formula  system  method  remark  result
pristine Mo(110)  MoO2Cl2 adsorbed on a full inhibitor layer of methanethiol (bound by MeSH → CH3S* + ½ H2; 7.8 per nm²), less one molecule per cell,, 1.54 nm² periodic slab model  r2SCAN+rVV10  the inhibitors move aside, over an unknown barrier  minimum interatomic distance between Mo of the adsorbed molecule and S of the inhibitor layer 2.52 Å; shortest distance from the molecule's O to the surface's Mo 2.03 Å; height of the precursor's Mo relative to the undisturbed layer's topmost non-H atom -0.8 Å; Bader charge of the adsorbate -1.30 e
amorphous Al2O3 with 7.2 OH/nm²  MoO2Cl2 adsorbed on a full inhibitor layer of benzenethiol (bound by PhSH + OH* → C6H5S* + H2O; 2.7 per nm²), less one molecule per cell,, 1.11 nm² periodic slab model  r2SCAN+rVV10  one patch of a glass that a learned potential made; the slab has a lower form  minimum interatomic distance between Mo of the adsorbed molecule and S of the inhibitor layer 2.49 Å; shortest distance from the molecule's O to the surface's Al 1.89 Å; height of the precursor's Mo relative to the undisturbed layer's topmost non-H atom -0.9 Å; Bader charge of the adsorbate -0.46 e